DFT results

BaLaMn2S5 (P4/mmm), +0.75% biaxial strain in the (001) plane
functional: HSE
magnetization M: 1.00 μB per atom